Calculated properties

PBEsol gives Pb3Sn2TiO9 in Pm (biaxially strained by +1.6% in the (001) plane) a hole mass (harmonic mean over directions) of 0.759 m_e, an energy relative to the unstrained cell of 3.878 meV/atom and a mean in-plane stress, positive in tension of 3.107 GPa.

GLLB-SC predicts that SnSi5C6 in Pm has a hole mass (harmonic mean over directions) of 0.585 m_e.

rev-vdW-DF2 gives YGe2SbTe5 in P3m1 a hole mass (harmonic mean over directions) of 0.169 m_e.

LDA predicts that ordered Sc0.25In0.25Al0.5N in P4/mmm (remark: doubtful: the gap is so narrow that the bands may be inverted) has a hole mass (harmonic mean over directions) of 0.482 m_e.

LDA predicts that YAl2Cu3O6 in C2/m (remark: doubtful) has a hole mass (harmonic mean over directions) of 2.743 m_e.

PBE predicts that ScGa2AlN4 in Pm (remark: doubtful) has a hole mass (harmonic mean over directions) of 0.601 m_e.

r2SCAN gives ordered Mg0.2Zn0.8O in I-4m2 (7.5 GPa) a hole mass (harmonic mean over directions) of 0.814 m_e.

revPBE predicts that Sn2TiSiO8 in I-4m2 has a hole mass (harmonic mean over directions) of 4.097 m_e.

r2SCAN predicts that Al4PAs2Sb in Pmm2 has a hole mass (harmonic mean over directions) of 0.350 m_e.

PBEsol predicts that ordered Ba0.5Ca0.5TiO3 in Imm2 (biaxially strained by +2% in the (001) plane) has a hole mass (harmonic mean over directions) of 1.366 m_e, an energy relative to the unstrained cell of 9.886 meV/atom and a mean in-plane stress, positive in tension of 6.536 GPa.

PW91 gives Ge2N2O in Cmc2_1 (biaxially strained by +1% in the (001) plane) a hole mass (harmonic mean over directions) of 1.583 m_e.

r2SCAN gives ZrS2 in Pca2_1 a hole mass (harmonic mean over directions) of 0.436 m_e.